| compound | space group | system | theory | remark | result |
|---|---|---|---|---|---|
| Pd12AgSn3 | P4/mmm, #123 | substitutional Bi on the Sn site (site 1 of 2), 1-in-6 replacement | r²SCAN | - | lattice constant a 4.017 Å; lattice constant c 15.90 Å; mean distance from the doped site to its 12 nearest neighbours 2.868 Å; change in volume per atom 0.922 % |
| Sc2O | I4_1/amd, #141 | (110) surface, slab thickness = 10.8 Å | vdW-DF-cx | - | density of states within about 0.2 eV of the Fermi level 0.947 states/eV per atom |
| La2RhPtP2 | P-6m2, #187 | (11-20) surface, slab thickness = 4.1 Å | HSE06 | doubtful: it includes the strain energy of another functional's geometry | surface energy 1.3 J/m2 |
| Pt4Ag2Se5S | Cm, #8 | - | evGW0@r2SCAN | doubtful: the gap is so narrow that the bands may be crossed or inverted | computed band gap 0.1 eV |
| Hf3CrAl3Ge2 | P31m, #157 | neutral Al monovacancy, 27-atom cell, μi = μi(pure element) | MACE-MPA-0 (machine-learned potential) | - | formation energy 1.8 eV |
| Pd2OCl2 | I41/amd | neutral Pd vacancy, 30-atom cell, from the pure elements | r²SCAN | - | formation energy 2.1 eV |
| PtPd9Au2 | P4/mmm, #123 | neutral Pd monovacancy (site 1 of 4), 24 atoms per supercell | HISS | - | density of states within about 0.4 eV of the Fermi level 0.818 states/eV per atom |
| γ-Sr2GeSe4 | - | substitutional As on the Se site (3-fold site), 1-in-16 replacement | HSE06 | - | lattice constant a 10.37 Å; lattice constant b 10.67 Å; lattice constant c 7.486 Å; mean distance from the doped site to its nearest neighbour 2.405 Å; change in volume per atom -0.056 % |